DFT results

MACE-MPA-0 (machine-learned potential) run on Ta2NbGe3C6 (space group P3m1) (remark: without LO-TO splitting) finished: highest zone-center phonon = 620 cm⁻¹
PBEsol run on Cd4TaNbO9 (space group #158) finished: formation energy = -1.94 eV per atom
r2SCAN run on Fe2Rh3Pt2 (space group #12), at the lattice parameters of Ir2Rh3Pt2 finished: theoretical band gap = 0.00 eV
PBEsol run on Sr2OsZnO6 (space group C2/m) finished: volume = 12.3 Å³ per atom
rev-vdW-DF2 run on Hg3GeO4 (space group #1), +1.5% biaxial strain parallel to (100), zero out-of-plane strain (remark: doubtful) finished: hole mass (harmonic mean over directions) = 1.189 m_e
PBEsol run on InAl5Sb6 (space group #6), (001) plane strained biaxially by -1% (remark: doubtful: the result may have an error that comes from the set-up or the analysis) finished: electron effective mass = 0.16 electron masses
optB88-vdW run on La2Zn5Al3 (space group #115), external pressure of 3 GPa (remark: doubtful) finished: density of states within about 0.2 eV of the Fermi level = 0.396 states/eV per atom
r2SCAN-L run on NbMoS4 (space group P-3m1) finished: density of states within about 0.4 eV of the Fermi level = 0.371 states/eV per atom